First-principles data

When aqueous [Ni(C6H5O3)(H2O)4]⁺ (octahedral, triplet, ligand bound by 1 carbonyl O and 1 phenolic O; ligand, in any protonation state: maltolate) is calculated with B3LYP-D4/C-PCM with 12 explicit outer waters, the mean bond length from Ni to the ligand's phenolic O is 2.065 Å, the mean bond length from Ni to the ligand's carbonyl O is 2.074 Å, the average Ni–O$_{w}$ bond distance is 2.113 Å, the no. of H-bonds donated to outer H₂O is 8 and the number of H-bonds accepted by the solute from the outer waters is 6.